According to PW91, a 2D sheet of HfSSe (remark: doubtful) has an electron affinity χ of 4.88 eV.
According to HSE06, a 2D sheet of ordered In₀.₅Ga₀.₅S (in the InGaSe₂ lattice) (remark: doubtful) has an electron affinity χ of 4.55 eV.
According to r²SCAN, a 2D sheet of gallium monotelluride has an electron affinity χ of 3.48 eV.
According to r²SCAN, a 2D sheet of platinum(IV) selenide (+2% equibiaxial in-plane strain) has an electron affinity χ of 4.57 eV.
According to PBE, a sheet of SnO2 (-1% uniaxial strain in its plane, at right angles to a shortest lattice vector) has an electron affinity χ of 5.73 eV.
At the r²SCAN level, a 2D sheet of Bi₂SeTe₂ (remark: doubtful) shows an electron affinity χ of 4.81 eV.
According to PBE, a sheet of Ga3Te2Se (+3% biaxial strain in its plane) (remark: doubtful) has an electron affinity χ of 4.12 eV.
At the PBE level, a 2D sheet of germanium(II) selenide (+1.5% equibiaxial in-plane strain) shows an electron affinity χ of 3.77 eV.
According to SCAN, a 2D sheet of ordered Ge₀.₅Sn₀.₅I₂ has an electron affinity χ of 3.96 eV.
According to r²SCAN+SOC, a 2D sheet of GeSb₂Se₂Te₂ (uniaxial strain εxx = +0.75%, x ∥ shortest lattice vector) (remark: doubtful) has an electron affinity χ of 5.83 eV.
At the HSE06@PBE level, a 2D sheet of ordered Sb₂Se₁.₅Te₁.₅ (+4.5% equibiaxial in-plane strain) (remark: doubtful) shows an electron affinity χ of 4.59 eV.
According to LDA, a sheet of GeSb2SeTe3 (-0.5% uniaxial strain along a shortest lattice vector) (remark: doubtful) has an electron affinity χ of 4.94 eV.